[r2SCAN] polar orthorhombic (Pca21) HfO₂ with Y on 3.12% of the cation sites and V on 3.12% of the cation sites, at zero stress, one Hf₃₀YVO₆₄ SQS realization, spatially uniform switching, roles of polar and spacer layers exchanged (remark: the same calculation in r2SCAN+rVV10 missed its lab check; another path to the same state is lower; real films switch at far lower fields): intrinsic coercive field for forward switching, from the steepest slope of the energy path = 14.7 MV/cm, intrinsic coercive field from the maximum slope of the switching path, backward = 12.0 MV/cm